First-principles data

Crystal & Symmetry & Method & Result \\
\hline
rhombohedral Rb$_{4}$LiPa$_{3}$S$_{8}$ & R$\bar{3}$m, No. 166 & HSE06 & calculated energy gap 0.00 eV \\
Zr3CoSi3 & C2/m & r²SCAN & elastic tensor component C$_{11}$ 306 GPa; elastic tensor component C$_{12}$ 109 GPa; elastic tensor component C$_{13}$ 71.2 GPa; elastic tensor component C$_{22}$ 249 GPa; elastic tensor component C$_{23}$ 99.8 GPa; elastic tensor component C$_{33}$ 294 GPa \\
tetragonal Ti$_{2}$PdCu$_{3}$Al$_{2}$ & P$\bar{4}$m2, No. 115 & r²SCAN & density of states at the Fermi level 0.30 per eV per atom \\
YFe8Al4 & I4/mmm & r²SCAN & average Bader volume per Y atom 14.5 Å3; average Bader volume per Fe atom 15.2 Å3; average Bader volume per Al atom 11.4 Å3 \\
hexagonal Mn$_{2}$BiTe & P$\bar{6}$m2, No. 187 & r²SCAN & lightness in the CIE L*a*b* color space 79; CIELAB a* (+ red, − green) -1; CIELAB yellow-blue coordinate b* 8; C* 8 \\
rock-salt ThGe & - & r²SCAN & ω$_{p}$ 1.64 eV; root mean square (RMS) electron velocity on the Fermi surface 3.56 ×10⁵ m/s; ρλ 70.8 ×10⁻¹⁶ Ω m² \\
monoclinic Li$_{3}$MnBr$_{6}$ & P2$_{1}$/c, No. 14 & r²SCAN+U+rVV10 & magnetic moment at the Mn site 4.02 Bohr magnetons \\
orthorhombic SrSi$_{6}$ & Cmcm, No. 63 & r²SCAN & elastic tensor component C$_{44}$ 48.0 GPa; elastic tensor component C$_{55}$ 65.9 GPa; elastic tensor component C$_{66}$ 60.9 GPa \\
monoclinic Tl$_{3}$InS$_{3}$ & P2$_{1}$/m, No. 11 & r²SCAN+rVV10 & shortest In–S distance 2.61 Å; shortest Tl–S distance 2.89 Å \\
monoclinic K$_{2}$Sr$_{2}$PuO$_{6}$ & C2/m, No. 12 & r²SCAN & net magnetic moment μ 0.18 Bohr magnetons per atom \\
LaNpN2Te & Cmcm & r²SCAN & m$_{h}$* along b 1.5 m_e; hole effective mass along [001] 2.2 m_e; hole effective mass along a 2.4 m_e \\
rhombohedral Mg$_{4}$Au$_{2}$Zn & R$\bar{3}$m, No. 166 & r²SCAN & worst-axis resistivity scaling figure of merit ρ$_{0}$ × λ 15.0 ×10⁻¹⁶ Ω m² \\
LaGaI & P-3m1 & r²SCAN+rVV10 & mean atomic volume 32.2 Å3/atom \\
tetragonal MgCu$_{4}$As$_{2}$ & P4$_{2}$/mnm, No. 136 & r²SCAN & average interband ε₂ between 800 and 2500 nm 13 \\
triclinic CoCr$_{3}$P$_{6}$Te$_{2}$O$_{24}$ & P1, No. 1 & r²SCAN+U & shortest P–O distance 1.49 Å; shortest Cr–O distance 1.89 Å; shortest Co–O distance 1.90 Å; shortest Te–O distance 1.95 Å \\
ScPdB4 & Pbam & r²SCAN & ω$_{p}$ 2.99 eV; root mean square (RMS) electron velocity on the Fermi surface 3.30 ×10⁵ m/s; ρλ 19.4 ×10⁻¹⁶ Ω m²; min. plasma freq. 2.20 eV; maximum plasma frequency 3.78 eV; ρλ product along the best axis 12.5 ×10⁻¹⁶ Ω m² \\